Simulation summary

With HSE, we obtain for Cu5Co6Ga (Cmmm) (remark: doubtful: it relaxed to a cell whose proportions differ from the given one's by over 8%) a calculated energy band gap of 0.00 eV.
With GGA-PBEsol, we obtain for ordered Sr2PCl0.5I0.5 (R-3m) (using the Ca4P2ClI cell parameters) a calculated energy band gap of 0.80 eV.
With DFT-LDA, we obtain for C10H6S2 (P-1) (at 2 GPa) a calculated energy band gap of 2.07 eV.
Calculations on B19 MoRh (Pmma) (+2% (100) biaxial strain) with AM05 yield a calculated energy band gap of 0.00 eV. Measurements on unstrained MoRh (phase not stated) find a band gap of 0 eV (a metal, no gap).